Calculated properties

formula	space group	system	functional	result
SbSe₃	#5	-	r²SCAN+rVV10	E_form -0.09 eV per atom
IrNb₅Ta₆	#71	-	r2SCAN	net magnetic moment μ 0.00 μB/atom
Cr2Ga	P-3m1	(10-11) surface	r²SCAN+rVV10	electron work function 3.62 eV
H₆IrMn₂	#166	-	r2SCAN	E_form -0.11 eV per atom